First-principles data

Al₂In₂S₃Se [Pm], +1.5% biaxial (010) strain at constant perpendicular cell length by DFT (PBEsol) -> mean distance to the nearest neighbour 2.453 Å, shortest distance from Se to its first shell of neighbours 2.651 Å, longest distance from Se to its first shell of neighbours 2.678 Å
PbAlSiH [P3m1], on the lattice of BaAlSiH by rVV10 -> mean distance to the nearest neighbour 2.169 Å, mean distance from the Pb site to its 3 nearest neighbours 2.690 Å
AlIn₃NSb₃ [R3m], +2.4% biaxial (0001) strain at constant perpendicular cell length by DFT (PBEsol) -> mean distance to the nearest neighbour 2.354 Å, shortest distance from In to its first shell of neighbours 2.300 Å, longest distance from In to its first shell of neighbours 2.300 Å
GeHfO₈SiZr [I4̄m2], +3.6% biaxial (001) strain at constant perpendicular cell length by DFT (PBE) -> mean distance to the nearest neighbour 1.809 Å, shortest distance from O to its first shell of neighbours 1.666 Å, longest distance from O to its first shell of neighbours 1.782 Å
TaNbS2Se2, sheet, +2% uniaxial strain along a shortest lattice vector, other dimensions held by DFT (PBEsol) -> mean distance to the nearest neighbour 2.501 Å, height between the outermost atoms 3.367 Å, shortest distance from Ta to its first shell of neighbours 2.451 Å, longest distance from Ta to its first shell of neighbours 2.590 Å
pre-perovskite O₃PbTi, +2% strain along [001], no Poisson relaxation by DFT (PBE) -> mean distance to the nearest neighbour 1.933 Å, shortest distance from Ti to its first shell of neighbours 1.777 Å, longest distance from Ti to its first shell of neighbours 1.994 Å
intermetallic Hf₂Pd [I4/mmm], keeping the Ti₂Pd lattice by DFT (PBE) -> mean distance to the nearest neighbour 2.715 Å, mean distance from the Hf site to its 14 nearest neighbours 2.952 Å
cadmium mercury zinc selenide (CdHg₄ZnSe₆) [Cm], keeping the CdHg₄ZnS₆ lattice by DFT (PBEsol) -> mean distance to the nearest neighbour 2.463 Å, mean distance from the Se site to its 4 nearest neighbours 2.567 Å